AlCuSe4Zn2 (space group No. 121) / a fit to the RPA's screening (on r2SCAN's bands) / inverse screening length 1.22 Å⁻¹
SbSc4Te3 (space group No. 139) / r2SCAN+rVV10, with independent particles / film extinction coefficient at 365 nm 1.46 / Re(ñ) of the film at 365 nm 2.73
rhombohedral Sb2Te3 (space group No. 166) / r2SCAN+D4 / max. principal κL (300 K, BTE, r2SCAN) 1.94 W/mK
C54 Ge2Ti (space group No. 70) / r²SCAN / volumetric mass density 6.76 g/cm3 / energy relative to the most stable decomposition products 48 meV atom⁻¹ / E_coh 4.54 eV atom⁻¹ / density of states at the Fermi level 0.33 per eV per atom [expt.: density = 6.69 g/cm³ (TiSi2 type, X-ray)]